According to r2SCAN + one-dimensional multiphonon theory with HSE06 coupling, interstitial N in monoclinic HfO2 (total magnetic moment 0 μB for q = +1 and 1 μB for q = 0, metastable configuration at q = +1) (remark: a lower electronic state was found; one vibration describes it poorly; from an extrapolated curve; other routes probably dominate; such values missed their lab check badly, and real capture can be far faster) has a direct MPE electron capture cross section at room temperature (initial charge +1) of 8.9e-18 cm².